DFT results

| formula | space group | system | theory | remark | result |
|---|---|---|---|---|---|
| a-GaZnO (Ga:Zn = 1:2) | - | O atom (bonded to 3 Zn; to 4 Zn without the defect; 3.17 Å from the defect) at an O vacancy (charge 0; the missing O was bonded to 1 Ga and 3 Zn; nearest metals Zn at 1.5 Å, Ga at 1.7 Å, Zn at 2.0 Å, Zn at 3.1 Å and Zn at 3.2 Å) | r2SCAN | not checked against measurements; a learned potential made the glass; with the core hole its sign may differ | initial-state chemical shift of the O 1s binding energy from its mean in the defect-free film -0.63 eV; initial-state contribution to the O 1s binding energy shift, referenced to the same atom with no defect present -0.28 eV |
| chlorine–argon neutral-atom pair in isolation | - | lowest electronic state found, classical scattering by the repulsive part of the potential, by centre-of-mass energy | scalar-relativistic LDA | not checked against measurements | momentum-transfer cross section at 100 eV 3.38 Å²; momentum-transfer cross section at 300 eV 1.97 Å²; momentum-transfer cross section at 1000 eV 0.854 Å²; momentum-transfer cross section at 3000 eV 0.368 Å² |
| α-As2Te3 | C2/m | Y on As's site, on the 4i site with 3 Te neighbours at a mean 2.67 Å, in the growth that favours it most, with chemical potentials relative to the elements of -4.33 eV for Y and 0 eV for As | r2SCAN+rVV10 with HSE06 band edges | a lower state may be missing; the defect may not keep this charge in a larger cell; not checked against measurements | formation energy in the -1 charge state with the Fermi level at the valence band maximum 1.78 eV |
| SiMe3(OH) adsorbed on amorphous Al2O3 with 7.2 OH per nm² | - | coverage 0.90 per nm², intact | r2SCAN+rVV10 | one small patch, and a learned potential made the glass; the surface is metastable, as it has a lower form | deformation energy of the substrate 0.40 eV; adsorbate distortion energy 0.09 eV; interaction energy (E_int) of the distorted fragments, adsorbate and surface -1.74 eV; ΔE_c,nl on adsorption (nonlocal dispersion term) -0.35 eV |
| Hf1 Si2 | #63 | hafnium vacancy defect | RPBE + dilute-defect thermodynamics with r2SCAN vibrations | the same calculation in r2SCAN missed its lab check on diffusion in compounds | log₁₀ of the thermal-equilibrium defect concentration per lattice site at 400 °C at exact stoichiometry -5.0; log₁₀ of the thermal-equilibrium defect concentration per lattice site at 400 °C for an 0.2 at.% Hf excess -10.1; log₁₀ of the thermal-equilibrium defect concentration per lattice site at 400 °C for an 0.2 at.% Si excess -2.5 |
| hexagonal La2O3 | #164 | cerium dopant on a lanthanum site | HSE06 | this charge state isn't settled | shortest Ce–O separation, defect charge -2 2.34 Å; cerium displacement from the lattice site in the -2 charge state 0.13 Å |
| wurtzite Al0.75Sc0.25N alloyed with Ga at 50% of the cation sites | - | stress-free, one quasi-random Ga24Sc12Al12N48 cell | r2SCAN | the same calculation in r2SCAN+rVV10 missed its lab check | ε_∞ perpendicular to c 5.34; ion-clamped dielectric constant parallel to c 5.52 |
| Hf1 O2 | #29 | cobalt diffusing interstitially, path: the lowest for long-range travel along one line, charge +3 | HSE06 | a change of spin could lower the barrier; the supercell may bias an open shell's anisotropy; not checked against measurements | lowest eigenvalue of the saddle-point elastic dipole tensor relative to the orientation-averaged ground state (positive for lattice expansion) -11.5 eV; intermediate principal component of the activation elastic dipole, saddle point minus orientation-averaged ground state (positive if it expands the crystal) -3.4 eV; max. principal value of the migration dipole tensor, transition state minus orientational average of the ground state (> 0 for expansion) 13.2 eV |
| a-GaZnO (Ga:Zn = 2:1) | - | Zn atom (bonded to 4 O; 3.06 Å from the defect) (the higher in coupling of 2 such) at an O vacancy holding one H (charge -1; as H on metal; the missing O was bonded to 2 Ga and 1 Zn; nearest metals Ga at 1.4 Å, Zn at 1.5 Å, Ga at 2.1 Å, Zn at 3.1 Å and Ga at 3.3 Å) | r2SCAN | such values missed their lab check; a learned potential made the glass; metals trap two of the electrons, and in HSE06 such forms are almost never as stable as charge +1; the sign means little, as η is near 1 | ⁶⁷Zn NMR quadrupolar coupling parameter C_Q 25.5 MHz; η_Q 0.92 |
| polar o-HfO2 co-doped with cation-site Y (12.5%) and anion-site F (6.25%) | - | stress-free, one quasi-random Hf28Y4O60F4 cell, uniform polarization reversal with the polar and spacer layers swapping roles | r2SCAN+rVV10 | another path to the same state is lower | volume per cation at the transition state 36.05 Å3; computed band gap (at the transition state) 5.34 eV |
| SiF-Si bond cleavage on model Si(100) (under the dimer of a Si9 cage, H caps, etchant: OH⁻, solvent: water) | - | 3 further explicit waters, etchant at 1 mol/L, associative path | ωB97M-V/SMD//B3LYP-D4 | this method missed its lab check | maximum Gibbs energy rise from the reactants or any minimum to a later transition state at 25 °C 38.2 kJ/mol; log10 of the pseudo-first-order Eyring rate constant per bond in s⁻¹ at 25 °C and 1 mol/L etchant 6.1; decimal logarithm of the second-order Eyring rate coefficient per bond in dm³ mol⁻¹ s⁻¹ at 25 °C and infinite dilution 6.1 |
| amorphous SiBCN (hydrogen content 8 at.%, cell composition Si28B24N54C8H10) | - | one triplet O2 molecule | r2SCAN+rVV10 | not checked against measurements; the glass is a bond-switching model; the search can miss sites where the gas takes an electron or reacts; for the intact gas, which may also react with the glass; may be too low, as a cell with no path isn't counted; in some cells another electronic state may be lower, or the gas reacts beyond the saddle, or counted from a lower form of the glass, or the gas is partly an ion, which semilocal DFT favours, or some of the gas's spin passes to the glass | overall permeation barrier along the optimal minimum-energy path (MEP) through the glass, referenced to the isolated gas species (4-cell median) 1.04 eV; zero-point-corrected permeation barrier (maximum along the most favorable pathway through the glass, referenced to the isolated gas-phase species, median of 4 simulation cells) 1.09 eV |